| formula | space group | system | theory | remark | ionization energy [eV] |
|---|---|---|---|---|---|
| SrNiF4 | Cmc21 | (010) surface, 7.2 Å film | r2SCAN meta-GGA | not the ground state | 6.4 |
| Ba4As2O | I4mm | (100) surface, 12.6 Å film | SCAN+rVV10 | - | 2.3 |
| CdSn$_{2}$Te$_{3}$ | I4/mmm, no. 139 | (1 0 0) surface plane, 8.8 Å thick layer | WC | - | 4.5 |
| CaFAt | P4/nmm, no. 129 | sheet, 1 monolayer | rVV10 | - | 5.8 |
| WMoS$_{3}$Te | Cm, no. 8 | sheet, N = 2 layers | DFT-LDA | doubtful | 6.1 |
| InBP$_{2}$ | R3m, no. 160 | (11-20) surface plane, 9.1 Å thick layer | HISS | doubtful: this k-mesh is coarse for a metal | 5.5 |
| LiCrSe$_{2}$ | - | (11-20) film, film thickness ~7 Å, {110}-oriented with respect to the parent cubic axes, Na in place of the outermost Li | r2SCAN meta-GGA | - | 4.3 |
| CdCo$_{2}$F$_{6}$ | P-31m, no. 162 | (10-10) surface plane, 13.4 Å thick layer | HSE06 hybrid DFT | - | 7.2 |
| Hg2Zn3S4Se | I-4m2 | (100) surface, 7.9 Å film | DFT (PBEsol) | - | 5.6 |
| Zn$_{2}$GaPN$_{4}$ | I-4, no. 82 | (1 0 0) surface plane, 6.7 Å thick layer | DFT (PBEsol) | doubtful: the cell's symmetry or starting geometry may have kept it from a lower structure | 6.1 |
| ScSbS$_{3}$ | P2$_{1}$/m, no. 11 | sheet, 1 monolayer | DFT-LDA | - | 5.9 |
| ZrSnS$_{4}$ | P2$_{1}$, no. 4 | (1 0 0) surface plane, 18.7 Å thick layer | HSE12 | - | 7.3 |